Calculated properties

## aqueous species Ta(C6H5O)(OH)5⁻, octahedral, singlet, ligand bound by 1 phenolic O; ligand, in any protonation state: phenolate
ωB97M-V/SMD//B3LYP-D4 with no outer waters results
partial charge on Ta from IAO population analysis: 1.97 e
intrinsic atomic orbital charge on the phenolate ligand: -0.52 e
average IAO charge per hydroxide ligand: -0.49 e
q_IAO(most positive H): 0.401 e